First-principles data

Calculations on Cr2O (Pbcn) with r²SCAN yield a formation energy from the elements of -0.43 eV per atom.

Calculations on La3Si2C2 (I4/mmm) with SevenNet-l3i5 (machine-learned potential) yield a formation energy from the elements of -0.40 eV per atom.

Calculations on MgCu2O3 (Cmmm) with GGA-PBEsol yield a formation energy from the elements of -1.11 eV per atom.

With GGA-PBEsol, we obtain for SrPdSb2O6 (R3) a formation energy from the elements of -1.32 eV per atom.

With BEEF-vdW, we obtain for Fe3Ni (P2/m) a formation energy from the elements of 0.00 eV per atom.

With r²SCAN, we obtain for AgNiCuAl (Pmmm) a formation energy from the elements of -0.13 eV per atom.

Calculations on Ga6In2N (Fm-3m) with TM yield a formation energy from the elements of 0.17 eV per atom.

Calculations on Cd2SnS3 (Immm) with SCAN (remark: doubtful: it includes the strain energy of another functional's geometry) yield a formation energy from the elements of -0.57 eV per atom.

Calculations on Cd2SnS2Te (P-3m1) with r²SCAN yield a formation energy from the elements of -0.48 eV per atom.

With PET-MAD-S 1.6 (machine-learned potential), we obtain for Hg2SnS2Te (P3m1) a formation energy from the elements of -0.16 eV per atom.

Calculations on Li2NbVS4 (P-6m2) with PET-OMat-S (machine-learned potential) yield a formation energy from the elements of -1.24 eV per atom.

Calculations on Au6InAl (P4/mmm) with SG4 yield a formation energy from the elements of -0.17 eV per atom.